When the (110) surface of Pb3SnSe4 (P4/mmm) (9.1 Å film) is calculated with HSE (remark: doubtful), the surface energy is 0.18 J/m2.
When the (010) surface of monoclinic double perovskite Sr2InNbO6 (8.6 Å slab) is calculated with GGA-PBEsol, the surface energy is 1.17 J/m2.
When the (10-10) surface of Pb2Sn2S3Se (#166) (3.6 Å slab) is calculated with SOGGA (remark: doubtful: it includes the strain energy of another functional's geometry), the surface energy is 0.47 J/m2.
We ran r²SCAN+SOC on the (10-10) surface of hR24-WB3 (4.5 Å slab) and found that its surface energy is 3.57 J/m2.